First-principles data

compound	symmetry	method	volume [Å³ per atom]
Cu2FeI4	I-42m	r²SCAN+U+rVV10	31
tetragonal Pt2MnMg	P4/mmm	DFT-r2SCAN	15